DFT results

| Formula | Symmetry | System | Theory | Remark | Result |
|---|---|---|---|---|---|
| fluorinated (-111) facet of m-HfO2 carrying 18.3 F per nm² | - | one impact of a neutral 50 eV Ar atom, normal incidence, aimed 0.1 Å from the highest atom (F), path passing 0.08 Å from F 1.8 Å above the top and 0.69 Å from Hf at the top, slab at 0 K, at peak force on the projectile | RPBE on r²SCAN geometries | not checked against measurements; one trajectory, not a mean | potential energy with respect to the substrate at rest and the projectile at infinite separation 23.22 eV |
| unsupported (100) nanosheet of 8 cation layers taken from cubic rock-salt AlN (Fm-3m) | - | 2×2 in-plane cell, uptake of 2 HF per face per 32 Å² | r²SCAN+rVV10 | not checked against measurements; it may have no barrier to the lower form; sensitive to the arrangement of H; only metastable; the k-mesh can miss a band edge | VBM depth below the mean vacuum level of the two faces 7.93 eV; electron affinity E_vac − EC (avg. of both sides) 3.08 eV; computed band-gap energy (counting any surface states) 4.85 eV |
| (0001) Al0.25Ga0.75N capped with Al2O3 | - | added F atom (bonded to 2 Al at 1.90 to 2.10 Å and 1 Ga at 1.98 Å; 0.8 Å into the amorphous Al2O3 from the interface at the Ga face (0001) of Al0.25Ga0.75N) at an O vacancy with added F (charge +1; 0.8 Å into the amorphous Al2O3 from the interface at the Ga face (0001) of Al0.25Ga0.75N) in a stack | DFT-HSE06 | one small model of the interface; the glass has partly ordered | q_IAO(F) in the ground state -0.44 e |
| RuAl | Pm-3m, #221 | unsupported 1.04-nm-thick nanosheet with (100) faces, made, 7 atomic layers thick, Al-terminated top and bottom, top side covered with 5.6 ordered O adatoms per nm², current in the [010] direction at 300 K, site-projected within atomic spheres | DFT-r2SCAN | - | ballistic conductance projected onto layer 7 from the top (Al), normalised to the total 0.9 % |
| clean anatase TiO2(101) | - | O atom (bonded to C, and to Ti of the surface; accepting an H bond from O) of intact adsorbed hexafluoroacetylacetone (enol), coverage = 0.86/nm2 | r²SCAN on r²SCAN+rVV10 geometries | at best metastable, as a reacted form is lower | Q_Bader of O (ground state) -1.17 e; O Bader charge (core-hole state, incl. hole charge) -0.71 e; Bader electrons gained by the adsorbate upon core-hole creation (overestimates the charge transfer) 0.30 |
| Nb3Al | Pm-3n, #223 | suspended 0.77 nm diameter [111]-oriented nanowire, 24 atoms/cell, cell formula Al6Nb18, 300 K, I ∥ wire axis | DFT-r2SCAN | not checked against measurements; magnetic here, unlike the bulk, perhaps spuriously; functionals differ widely on its moments | ballistic conductance for a Fermi level shift of -0.2 eV 4.13 G₀; ballistic conductance for a Fermi level shift of -0.1 eV 2.43 G₀; ballistic conductance for a Fermi level shift of +0.1 eV 3.15 G₀; ballistic conductance for a Fermi level shift of +0.2 eV 2.70 G₀ |
| GaP | F-43m, #216 | recoil event initiated on the gallium sublattice, PKA coordinated by 4 P, 144-atom supercell, 0 K, recoil direction [-1 -0.72 0.65], 11° from the direction to a bonded neighbor, impact parameter 0.5 Å with the P atom 2.3 Å ahead, single trajectory, PKA energy 17.2 eV | PBEsol on r²SCAN geometries | not checked against measurements | maximum potential energy along the trajectory relative to the perfect crystal 13.00 eV |
| GaN | - | Fe_Ga–In_Ga complex, charge +1, spin 2, about Cs symmetry, nucleus: Ga with 4 N at 1.93 to 1.96 Å, 3.22 Å from the atom with the most spin, mean of 2 alike | DD-PBE0 on HSE06 geometries | - | ⁶⁹Ga quadrupole coupling constant 9.40 MHz; site spin magnetisation (Voronoi-cell integration) 0.013 electrons |
| TiAlN2 | I41/amd, #141 | one B atom captured by the Ti monovacancy, B-N coordination number 3, one Al leaves its site to form the antisite Al_Ti | DFT-r2SCAN | - | shortest boron-nitrogen distance 1.50 angstrom; B offset from the closest perfect-lattice Al position (a vacancy) 0.94 angstrom |
| amorphous Ga-Zn oxide (Ga:Zn = 1:2) | - | O atom (bonded to 1 Ga and 3 Zn; 2.89 Å from the defect) at interstitial H (charge -1; as a hydroxyl; nearest metals Ga at 2.4 Å, Ga at 2.6 Å, Zn at 2.6 Å, Zn at 2.8 Å and Zn at 3.0 Å) | LAK on r²SCAN geometries | such values missed their lab check; a learned potential made the glass; metals trap two of the electrons, and in HSE06 such forms are almost never as stable as charge +1 | ¹⁷O quadrupolar coupling constant C_Q 1.51 MHz |
| indium gallium oxide (amorphous, 3 In per 1 Ga) | - | In atom (bonded to 5 O; 2.90 Å from the defect) at interstitial H (charge +1; as a hydroxyl; nearest metals In at 2.6 Å, Ga at 2.6 Å, Ga at 2.7 Å, In at 2.9 Å and In at 2.9 Å) | DFT-r2SCAN | such values missed their lab check, which had only other elements; a learned potential made the glass | ¹¹⁵In nuclear quadrupole coupling constant (C_Q) -100 MHz; quadrupolar asymmetry parameter ηQ 0.39 |
| Au(100) + 0.7 F/nm² (adsorbed on the bare surface) | - | removal of one surface atom as Au(g), 1.34 nm² surface cell | r²SCAN+rVV10 | not checked against measurements; an upper bound | ΔE_rem (minimum over sites found, any ligands supplied by the surface) 4.29 eV |
| aqueous-phase acid hydrolysis by H3O⁺ of the Si–O linkage in tin silicate modeled as the cluster SiF3-OSn(OH)3 | - | 3 extra explicit H2O, [etchant] = 1 M, associative alternative to the lowest pathway found | r²SCAN-D4/SMD//B3LYP-D4 | this method missed its lab check; the metal has fewer neighbors than in many solids, so may react far more easily than its film; the metal may hold too few waters; forms with a further bridge, which can be much lower, were left out | Gibbs free energy barrier at 25 °C (largest rise from the reactants or any preceding minimum) 35.0 kJ/mol |
| RhF6(ad) → RhF5(ad) + F(ad) on Al/Rh-terminated RhAl(110) precovered with C2H5 at 4.0 × 10¹⁴ cm⁻² | - | surface cell area 1.01 nm² | r²SCAN+rVV10//rev-vdW-DF2 | the same calculation in rev-vdW-DF2 missed its lab check on clean surfaces' barriers; the layer rearranges into a higher form than its reference, and a lower one may exist; an adsorbed state may be short-lived; it may split as it lands; the top lies below the separated reactants or products | intrinsic activation energy of the surface step, from the adsorbed reactant -0.02 eV |
| an O vacancy near the interface of Hf0.5Zr0.5O2/SiO2 on Si(001) | - | 2.2 Å into the amorphous SiO2 from interface 4, the lower (001) face of Si against SiO2, at a site bonded to 2 Si | TASK | one site in one model; shallow levels aren't counted | q for all EF within the Si band gap 0.00 e |
| interstitial H in amorphous In-Ga-Sn oxide (In:Ga:Sn = 4:1:1) | - | mean over O sites bonded to 1 In + 1 Ga + 1 Sn | DFT-r2SCAN | a learned potential made the glass; not checked against measurements | site energy relative to the O-site mean in charge state +1 0.02 eV |
| gas-phase ligand exchange Cu(P(CH3)3)(acac) + Al(CH3)3 → Cu(P(CH3)3)(CH3) + Al(acac)(CH3)2 | - | acac: acetylacetonate | ωB97X-D3(BJ) | - | entropy of activation at 298 K with respect to the free reactants (singlet channel, 1 bar standard state) -211.7 J/(mol K); ΔZPE‡ (singlet, relative to separated reactants) 8.5 kJ/mol |
| orthorhombic (Pca2_1) HfO2(111) ferroelectric capacitor with Ru(0001) electrodes at zero bias | - | 6 cation planes thick, hcp Ru strained to fit the film, abrupt single-domain model, polarization counted from cubic fluorite, with 1/2 O added for each outermost cation at its top interface, polarized away from the top interface | PBEsol on r²SCAN+rVV10 geometries | not checked against measurements | change in electron barrier height at the top interface relative to the stoichiometric interface 0.50 eV |
| O_N substitutional at an N dangling-bond site with two Si and one Ga neighbour, near a Si3N4/polar-face Al0.25Ga0.75N interface | - | a-Si3N4, 1.1 Å from interface 1 on metal-polar Al0.25Ga0.75N(0001) | DFT-HSE06 | one site in one model | total spin magnetisation in charge state 0 0.00 Bohr magnetons; nearest-neighbor distance of the O atom, to Si, charge state 0 1.760 angstrom; intrinsic atomic orbital (IAO) partial charge of O in charge state 0 -0.82 e |
| bare Ge(100), with buckled dimers (p(2×2)) | - | N atom (in C4H13N2Si; bonded to 2 C and Si) of the adsorbed product of the step SiH(NMe2)3 → SiH(NMe2)2* + NMe2*, coverage 0.78 per nm² | r²SCAN on r²SCAN+rVV10 geometries | the product may have lower forms | Q_Bader of N (ground state) -1.58 e; N Bader charge (core-hole state, incl. hole charge) -1.34 e; Bader electrons gained by the adsorbate upon core-hole creation (overestimates the charge transfer) 0.40 |
| clean Al(111) | - | ordered monolayer of the thiol C10H5F17S (R-SH → RS* + ½ H2, R = 1H,1H,2H,2H-perfluorodecyl) | r²SCAN+rVV10 on rev-vdW-DF2 geometries | not checked against measurements; a thicker slab binds a little more weakly; a small difference, which magnifies errors | grafting energy per additional molecule between grafting densities of 2.42 and 2.90 nm⁻² (negative = favourable) -1.7 eV; grafting energy per additional molecule between grafting densities of 2.90 and 3.63 nm⁻² (negative = favourable) -2.2 eV |
| bare a-InGaZnO4 | - | F atom (in a molecule with no bond to the surface; bonded to C; one of 8 alike) of intact adsorbed octafluorocyclobutane, coverage = 0.86/nm2 | r²SCAN on r²SCAN+rVV10 geometries | one small patch, and a learned potential made the glass | Q_Bader of F (ground state) -0.65 e; F Bader charge (core-hole state, incl. hole charge) 0.07 e; Bader electrons gained by the adsorbate upon core-hole creation (overestimates the charge transfer) 0.07; initial-state F 1s CLS range over like atoms (max − min) 0.38 eV |
| the reaction WF6* + SiH3* → WF5* + SiH3F* on W(110) | - | - | r²SCAN+rVV10//rev-vdW-DF2 | the same calculation in rev-vdW-DF2 missed its lab check; an adsorbed state has a lower form, perhaps behind a barrier; DFT didn't follow the whole path; the top lies below the separated reactants or products | transition-state energy relative to the separately adsorbed reactants -0.04 eV |
| chd adsorbed on Rh(111) precovered with 1.3 hfac per nm² | - | 1.57 nm² cell, chd: 1,3-cyclohexadiene, hfac: hexafluoroacetylacetonate | RPBE//rev-vdW-DF2 | the same calculation in rev-vdW-DF2 missed its lab check on clean surfaces | binding energy to the surface (negative if bound) -0.74 eV |